{"formula": "Ag at the Σ = 9 (114)[1-10] symmetric tilt grain boundary in bcc Mo", "case": "1.19 at/nm² of solute", "xc": "DFT (PBEsol)", "remark": "the same calculation in r2SCAN missed its lab check", "lowest segregation energy E_seg,min with respect to the most stable solute site in bulk Mo (negative if bound) [eV]": -1.25}